Computed values

Compound	System	Functional	Remark	Result
free-standing ZrO2 slab (parent phase: polar orthorhombic Pca21, orientation: (110), cation layers: 8)	biaxially strained by -3%, bare surfaces, polar axis [001]	r2SCAN+rVV10	not checked against measurements; it may have no barrier to the lower form; only metastable	surface formation energy (mean of both faces, relative to the equally strained crystal) 2.06 J/m²; total energy minus that of the strain-free bulk P21/c structure 678.5 meV per cation; ΔE above the lowest-energy configuration found for the same film 49 meV per cation; magnitude of the vacuum-level offset between the two faces 0.86 eV
unsupported (-111) nanosheet comprising 5 cationic layers of m-Hf0.5Zr0.5O2 (P21/c)	cations ordered in alternating Hf and Zr planes, 3 H2O per surface, in-plane cell area 44 Å²	LDA on r2SCAN+rVV10 geometries	the same calculation in r2SCAN+rVV10 missed its lab check	surface formation energy (mean of both faces, relative to the crystal and free H2O at 0 K) -0.39 J/m²; ΔE_ads per H2O vs. the bare slab (exothermic if negative) -1.586 eV
a free-standing (010) film of 6 cation layers cut from monoclinic (P21/c) HfO2	at -1.5% biaxial strain, bare	HSE06 on r2SCAN+rVV10 geometries	not checked against measurements	surface formation energy (mean of both faces, relative to the equally strained crystal) 1.39 J/m²; total energy minus that of the strain-free bulk P21/c structure 390.5 meV per cation; energy of the bulk counterpart under the same strain above the strain-free bulk P21/c phase 21.8 meV per cation; magnitude of the vacuum-level offset between the two faces 0.00 eV